Crystal	Symmetry	System	Theory	Hole effective mass mh* harmonically averaged over directions [m_e]
Bi2SiN2O2	P-3m1	on the lattice of Bi2CN2O2	vdW-DF-C09	0.945